Compound & Case & Method & Remark & per-cell infrared absorption intensity for light polarized normal to the surface [km/mol] \\
\hline
trimethylsilylated amorphous SiO2 (2.1 OSiMe3 nm⁻², 2.1 OH nm⁻²) & band of the rock of CH3 bonded to Si (mixed with the antisymmetric Si-C stretch of CH3 bonded to Si; motion of the slab's own bonds; the 3rd highest in wavenumber of 3 such; 10 modes per cell), 1.5 nm² cell & r2SCAN+rVV10 & not checked against measurements; one small patch, and a learned potential made the glass; less sure, as it couples to atoms that were held & 4.6 \\